Calculated properties

crystal, system, functional, remark, result
gaseous Ir(acac)3, name: tris(acetylacetonato)iridium, binary-encounter-Bethe (BEB) theory on Hartree-Fock orbitals with an ωB97M-V threshold, not checked against measurements; Hartree-Fock's electronic state may differ from DFT's, Maxwellian EII rate coefficient at kT_e = 2 eV 2.1e-15 m³/s; Maxwellian EII rate coefficient at kT_e = 3 eV 1.2e-14 m³/s; Maxwellian EII rate coefficient at kT_e = 5 eV 6.3e-14 m³/s; Maxwellian EII rate coefficient at kT_e = 10 eV 3.2e-13 m³/s
the asymmetric 61.9° grain boundary (1 -5 5)/(-7 -1 1) (Σ17) in fcc Cu, -, r2SCAN + Landauer transport, this method missed its lab check, resistance–area product (RA) 0.145 fΩ m²; R̄ (incident from (1 -5 5) grain) 15.6 %; R̄ (incident from (-7 -1 1) grain) 12.8 %; G/A (Landauer) 0.9796 ×10¹⁵ S/m²
polar orthorhombic (Pca21) ZrO2 with Sm on 18.8% of the cation sites and compensating vacancies on 4.69% of the O sites, "stress-free, one quasi-random Zr26Sm6O61 cell, single domain, axis 1 the long one and 3 along the polarization as counted from fluorite", HSE06, not checked against measurements; the polar phase is strongly distorted, "piezoelectric charge coefficient (d33) 0.7 pm/V; piezoelectric charge coefficient (d31) -1.9 pm/V; piezoelectric charge coefficient (d32) -1.9 pm/V; piezoelectric charge coefficient (d15) 1.8 pm/V; piezoelectric charge coefficient (d24) 8.2 pm/V; clamped-film piezoelectric coefficient d33,f along c -0.50 pm/V"
clean (0001) surface of ruthenium, "benzoic acid adsorbed, slab cell with a surface area of 1.01 nm²", transition-state theory on rev-vdW-DF2//r2SCAN+rVV10, this method missed its lab check on desorption, Arrhenius E_a for molecular desorption at 250 °C 2.91 eV; log10 of the molecular desorption rate constant in s⁻¹ at 150 °C -15.2; log10 of the molecular desorption rate constant in s⁻¹ at 250 °C -8.6; log10 of the molecular desorption rate constant in s⁻¹ at 350 °C -4.1; log10 of the molecular desorption rate constant in s⁻¹ at 450 °C -0.9
gaseous WF5(OEt)⁻, "doublet, anion of: ethoxopentafluorotungsten", ωB97X-D3(BJ), -, largest F–W–O bond angle 174 °
substitution of Si by S at the coincidence interface formed by the Si-terminated (111) surface of CoSi2 and the N-terminated (0001) surface of WC-type TaN, "area per solute 0.86 nm², supercell with 7:12 surface cells, rotation angle 10.9°, in-plane strains in TaN of -2.2% and -2.2%", r2SCAN, "this method missed its lab check; an idealized interface, with no sites tried inside the TaN; a lower structure may exist; the clean interface may be only metastable; the conductor would break within itself first; the fracture surfaces are metastable", "ΔW_sep per solute atom (Rice-Wang), solute on the CoSi2 fracture surface, negative for embrittlement -1.37 eV; change in ideal work of separation per unit area on solute segregation, solute remaining on the CoSi2 surface -0.26 J/m^2"
fcc Ag, W on a lattice site, PBEsol, this method missed its lab check, formation energy relative to the unstrained crystal at -1.5% hydrostatic volume strain -8 meV; formation energy relative to the unstrained crystal at +1.5% hydrostatic volume strain 10 meV; E_f(ε) − E_f(0) for biaxial strain ε = +2% in the (111) plane 36 meV; formation energy relative to the unstrained crystal at -1% strain under [100] uniaxial stress -2 meV; formation energy relative to the unstrained crystal at +1% strain under [100] uniaxial stress -1 meV
gas-phase dissociative electron attachment e⁻ + MoCp(CO)(NO) → MoCp(CO) + NO⁻, -, ωB97M-V//ωB97X-D3(BJ), not checked against measurements; a ground state's spin is unsure, 0 K thermochemical threshold energy 2.88 eV